KAuSeO$_{6}$ (space group P312) / SevenNet-0 (machine-learned potential) / cell volume per atom: 16 Å³ per atom
NaBaLaTeO6 (space group F-43m) / SevenNet-l3i5 (machine-learned potential) (remark: without LO-TO splitting) / highest phonon wavenumber at q = 0 (without LO–TO splitting): 730 cm⁻¹
CaZn$_{2}$Sb$_{2}$ (space group P$\bar{3}$m1), P = 2 GPa / PBEsol / mean density of states in a window of roughly ±0.2 eV centred on E$_{F}$: 0.050 states/eV per atom
CoAg (space group Pm$\bar{3}$m) / PBEsol (remark: doubtful) / avg. Fermi velocity v$_{F}$: 3.120 10⁵ m/s